First-principles data

formula, case, method, remark, result
"a 3-atom Ir cluster on Si(100)-(2×1), with one Cl on each dimer atom", "lowest form found, including any reaction with the surface", DFT (PBEsol), "the same calculation in r2SCAN+rVV10 missed its lab check; may include a change of the surface itself; an atom lies within the surface; the lowest form lies wholly beneath the top layer; it reacts with the surface, and a lower structure may well be missing", energy per atom above the bulk-metal reference 0.54 eV
Nb_3 cluster on the bare TiN(111) surface with Ti as the outermost layer, "lowest-energy isomer identified, without surface reaction", r2SCAN+rVV10, this method missed its lab check; the slab's magnetism may be an artefact, "energy per atom above the bulk-metal reference 0.92 eV; per-atom atomization energy of the supported cluster, to free atoms and the bare surface 5.84 eV"